cubic MnRh$_{2}$Lu [Fm$\bar{3}$m] by DFT-PBEsol -> bulk elastic modulus 159 GPa
NaLiMn2S4 [Pmm2] by DFT-PBE (remark: not the ground state; doubtful) -> spin polarisation near the Fermi level 63.72 %
monoclinic GeHf$_{2}$O$_{6}$ [C2] by DFT-PBE -> atomic volume 21.2 A^3/atom
orthorhombic SiGe [Ama2] by DFT-PBEsol -> atomic volume 21.3 A^3/atom